Simulation summary

crystal & space group & case & functional & remark & result \\
\hline
monoclinic SiTeS & C2, #5 & - & r2SCAN+D3(BJ) & doubtful: the cell and its end members may not have kept one structure & mixing energy relative to SiS$_2$ and SiTe$_2$ in the Ibam structure 33.51 meV per atom \\
MnFe7Pt3Ni3 & P4mm & Zn substituting for Fe (site 6 of 7), 7.14% Zn & DFT-r2SCAN & - & density of states within about 0.4 eV of the Fermi energy 0.637 states/eV per atom; spin polarisation near the Fermi level -55.29 %; total magnetic moment per cell 52.83 μ_B; highest spin moment of any atom 3.541 μ_B \\
hexagonal LaHCl$_2$ & P6$_3$/mmc, #194 & V$_{\mathrm{La}}^{×}$, 32-atom cell & r2SCAN+D3(BJ) & - & average outward relaxation of the first-neighbor shell around the defect -0.604 Å; max. displacement of host atoms 2.340 Å \\
RbLiH2Br4 & I222 & - & PET-MAD-S 1.6 (machine-learned potential) & - & mean atomic volume 27.3 Å3/atom \\
tetragonal Pt$_2$NbMg(110) surface & P4/mmm, #123 & 6.1 Å film & optB88-vdW & - & density of states within about 0.2 eV of the Fermi energy 0.542 states/eV per atom \\
tetragonal ordered LaAs$_{0.5}$Sb$_{0.5}$(110) surface & P4/mmm, #123 & 9.4 Å film & DFT-PBEsol & - & WF 3.76 eV \\
monoclinic Mg$_2$BaSb$_2$ & C2/c, #15 & Te$_{\mathrm{Sb}}$, 1 in 16 & DFT-PBEsol & doubtful & total magnetic moment per cell 1 μ_B \\
CuIn2Bi2 & C2/c & Mg substituting for In, 1 in 12 & SOGGA & doubtful: it includes the strain energy of another functional's geometry & energy of substitution -0.21 eV \\